Computed values

Compound; Symmetry; Case; Functional; Result
Cd3GeN; Pm-3m; -; HSE06; computed E_g 0.0 eV
rhodium aluminide; No. 10; -; MACE-MPA-0 (machine-learned potential); cell volume per atom 14 Å³ per atom
CaMg2AsP; P-3m1; 2 + 2 superlattice; PBEsol; electron band mass 0.40 m₀
CuAu-ordered GaAlN2; P-4m2; at 3 GPa; DD-r2SCANH; computed E_g 4.9 eV
Ba4LiZn; No. 123; -; HSE06; formation enthalpy 0.0 eV per atom
Y6Co4NiPd; I4/mmm; +2.4% uniaxial strain along [100]; PBEsol; magnetization M 0.2 μB per atom
F6LiMoNa2; No. 225; -; MS0; magnetization M 0.3 μB per atom
AgCuIn2Te4; No. 121; -; HSE06; computed E_g 0.7 eV
BeCd2Te4Zn; No. 82; -; HISS+SOC; computed E_g 2.3 eV
LaPt2ScZn; No. 22; -; HSE06; mean density of states in a window of roughly ±0.4 eV centred on E_F 0.518 states/eV per atom
Co4CuNb; No. 216; -; PBEsol+SOC; "mean density of states in a window of roughly ±0.2 eV centred on E_F 1.395 states/eV per atom; maximum local spin moment 0.870 Bohr magnetons; largest magnitude of the atomic orbital moment μ_L 0.061 Bohr magnetons"
wurtzite GaP; P63mc; +1.5% biaxial strain in the (11-20) plane; PBEsol; "E(ε) − E(0) 4.669 meV/atom; average of the two in-plane principal stresses (tension taken as positive) 2.703 GPa"